| Compound | Symmetry | Case | measured | Method | Remark | Result |
|---|---|---|---|---|---|---|
| B2 caesium bromide | - | - | - | PBEsol | doubtful | hole mass (harmonic mean over directions) 1.029 m_e |
| C6H4F8N2O6 | No. 2 | at 0.5 GPa | - | LDA | doubtful | hole mass (harmonic mean over directions) 7.891 m_e |
| Na3Ba3Sb2Bi | P-62m | +2.4% shear strain between [11-20] and [0001] | - | PBEsol | - | hole mass (harmonic mean over directions) 0.203 m_e; energy relative to the unstrained cell 1.489 meV/atom; shear stress 0.573 GPa |
| CdMnS2 | No. 8 | +0.5% biaxial strain in the (100) plane | - | SCAN | doubtful | hole mass (harmonic mean over directions) 0.663 m_e |
| BaSr2AlO4F | No. 140 | -2.4% biaxial strain in the (110) plane | - | r2SCAN | - | hole mass (harmonic mean over directions) 1.795 m_e; energy relative to the unstrained cell 11.71 meV/atom; mean in-plane stress, positive in tension -5.473 GPa |
| Be2Cd3SSe4 | No. 119 | +3% biaxial strain in the (001) plane | - | OFR2 | - | hole mass (harmonic mean over directions) 0.333 m_e |
| p-chloranil (C6Cl4O2) | - | - | - | rVV10 | - | hole mass (harmonic mean over directions) 2.212 m_e |
| ordered CdS0.75Se0.25 | No. 6 | +1.5% shear strain between [100] and [001] | - | PBEsol | - | hole mass (harmonic mean over directions) 0.274 m_e; energy relative to the unstrained cell 0.263 meV/atom; shear stress 0.214 GPa |
| urea (CH4N2O) | P-421m | at 1 GPa | - | LDA | - | hole mass (harmonic mean over directions) 3.874 m_e |
| CsMg3CdBi3 | No. 25 | - | - | PBEsol | - | hole mass (harmonic mean over directions) 0.528 m_e; shear modulus (Hill average) 13.03 GPa; Young's modulus (Hill average) 32.84 GPa; Poisson's ratio (Hill average) 0.260; longitudinal speed of sound in a polycrystal 2.591 km/s |
| Mg5TeSe4 | Immm | +1% biaxial strain in the (100) plane | - | PBEsol | - | hole mass (harmonic mean over directions) 0.410 m_e; energy relative to the unstrained cell 1.644 meV/atom; mean in-plane stress, positive in tension 1.264 GPa |
| Rb2KCu3Bi2 | R-3m | - | - | LDA | - | hole mass (harmonic mean over directions) 0.625 m_e; median energy of the optical transitions 2.541 eV |
| C4H8N10O8 | No. 2 | - | - | SOGGA | doubtful | hole mass (harmonic mean over directions) 7.058 m_e |
| C10H10Au2Cl2N2O2 | No. 2 | - | - | r2SCAN+D3(BJ) | doubtful | hole mass (harmonic mean over directions) 5.812 m_e |
| YAuOS | No. 67 | +2% biaxial strain in the (001) plane, other dimensions held | - | PBEsol | doubtful | hole mass (harmonic mean over directions) 0.345 m_e |
| SrCu2O2 | No. 141 | - | - | LDA | - | hole mass (harmonic mean over directions) 0.752 m_e |
| BaAl2Ga2O7 | No. 176 | at 4.5 GPa | - | r2SCAN+rVV10+SOC | - | hole mass (harmonic mean over directions) 2.180 m_e |
| Cd3Pb4S3Se4 | No. 160 | - | - | PBEsol | - | hole mass (harmonic mean over directions) 0.423 m_e |
| PbZn4S3Se2 | Imm2 | - | - | PBEsol | doubtful | hole mass (harmonic mean over directions) 0.334 m_e |
| C2As2F12N2Te4 | No. 14 | - | - | rVV10 | doubtful | hole mass (harmonic mean over directions) 3.240 m_e |
| Na2MgBr2Cl2 | No. 139 | - | - | LDA | - | hole mass (harmonic mean over directions) 1.253 m_e |
| Zr2SnS2Se4 | No. 156 | - | - | rev-vdW-DF2 | doubtful: the gap is so narrow that the bands may be inverted | hole mass (harmonic mean over directions) 0.266 m_e |
| Ca3Zn2CdS3Se3 | Cm | - | - | r2SCAN | - | hole mass (harmonic mean over directions) 0.541 m_e |
| 4H-zinc(II) sulfide | No. 186 | - | ZnS (phase not stated): hole mass 0.59 m_e | PBEsol | - | hole mass (harmonic mean over directions) 0.391 m_e |